First-principles data

Cu2(SO4)3 [C2/c] | r2SCAN meta-GGA | calculated min. direct gap 0.68 eV
murdochite-type Ni6MnO8 [Fm-3m] | GW (G₀W₀@r2SCAN) | calculated min. direct gap 2.90 eV | calculated band gap with SOC 2.83 eV | energy separation between the spin-up and spin-down valence band maxima 0.04 eV | energy separation between the spin-up and spin-down conduction band minima 0.43 eV | Z factor at the valence band edge 0.68 | quasiparticle residue at the bottom of the conduction band 0.70
KAgScBr6 [C2] | HSE06 hybrid DFT | calculated min. direct gap 1.24 eV
CoMnGaO4 [P4122] | r2SCAN+U | calculated min. direct gap 0.67 eV
Li2RuH6 [Immm] | HSE06 hybrid DFT | calculated min. direct gap 2.34 eV | calculated band gap with SOC 2.15 eV
BaUON2 [P4/mmm] | r2SCAN meta-GGA | calculated min. direct gap 0.73 eV | calculated band gap with SOC 0.44 eV
C18H48GeSi3Sn [R3] | HSE06 hybrid DFT | calculated min. direct gap 5.58 eV | calculated band gap with SOC 5.44 eV | calculated SOC-corrected minimum direct gap 5.52 eV
SnP2O6 [Pbca] | HSE06 hybrid DFT | calculated min. direct gap 4.87 eV | calculated band gap with SOC 4.85 eV | calculated SOC-corrected minimum direct gap 4.85 eV
Ba2Sb2Se5 [P2_1] | r2SCAN+rVV10 | calculated min. direct gap 1.37 eV | calculated band gap with SOC 1.21 eV
CsAcZnO3 [P2_1/m] | HSE06 hybrid DFT | calculated min. direct gap 3.79 eV | calculated band gap with SOC 3.35 eV | calculated SOC-corrected minimum direct gap 3.67 eV
KMnScTe3 [Cmcm] | HSE06 hybrid DFT | calculated min. direct gap 1.90 eV | calculated band gap with SOC 1.69 eV
HgZn2NpO6 [P-1] | HSE06 hybrid DFT | calculated min. direct gap 3.62 eV
Dy2CdGe4O12 [P-1] | HSE06 hybrid DFT (remark: 4f levels left out) | calculated min. direct gap 4.75 eV
La4N2TeSe2 [C2/m] | HSE06 hybrid DFT | calculated min. direct gap 1.74 eV | calculated band gap with SOC 1.55 eV | calculated SOC-corrected minimum direct gap 1.63 eV
Ba3La2Cr2Ti3O15 [Cmmm] | HSE06 hybrid DFT | calculated min. direct gap 2.88 eV
K6PbI8 [Fm-3m] | r2SCAN+rVV10 | calculated min. direct gap 3.91 eV | calculated band gap with SOC 3.05 eV